Computed values

Task: estimate the DFT (r2SCAN) result for MgO [Fm-3m].
Answer: O–Mg interatomic distance (6 closest Mg neighbours) 2.10 angstrom and force constant k of the O–Mg stretch (6 nearest Mg atoms) 1.4 eV/Å²